Crystal; Case; Method; Remark; ΔE_seg of the lowest-energy segregation site vs. the most stable bulk Ru site (negative = favourable) [eV]
Co at the (11-21)[1-100] symmetric tilt grain boundary in hcp Ru; 1.19 solute atoms per nm²; GGA-PBEsol; the same calculation in r2SCAN missed its lab check; -0.24